Computed values

According to r2SCAN+rVV10, a shorted capacitor of wurtzite Al0.67Sc0.33N (0001) between Pt(111) electrodes (8 cation planes thick, ordered alloy with zigzag chains of the rarer cation, fcc Pt strained to fit the film, abrupt single-domain model, with Nb in place of the metal of the electrode's first plane at its top interface, polarized toward the top interface, planes counted from the interface that the polarization points away from) (remark: not checked against measurements; an electrode reconstructed) has a polar cation–anion off-centring along the film normal in cation layer 1 of 0.43 Å, a polar cation–anion off-centring along the film normal in cation layer 2 of 0.50 Å, a polar cation–anion off-centring along the film normal in cation layer 3 of 0.50 Å, a polar cation–anion off-centring along the film normal in cation layer 4 of 0.50 Å, a polar cation–anion off-centring along the film normal in cation layer 5 of 0.50 Å and a polar cation–anion off-centring along the film normal in cation layer 6 of 0.50 Å.